First-principles data

Task: estimate the PET-OMAD-S (machine-learned potential) result for Zn3Se2Te (P31m).
Answer: VRH shear modulus G 25.56 GPa, modulus of elasticity (Hill average) 66.62 GPa, elastic modulus C11 92.45 GPa, elastic modulus C12 42.82 GPa, elastic modulus C13 31.46 GPa and elastic modulus C33 111.1 GPa